Calculated properties

Q: What does DFT (PBEsol) give for Al occupying a Si site at the coincidence-site-lattice Σ5 (310)[001] symmetric tilt boundary in fluorite CoSi2 (A = 0.89 nm² per solute) (remark: not checked against measurements)?
A: The segregation energy from a substitutional site in bulk CoSi2 (negative if bound) (most stable site) is -0.57 eV.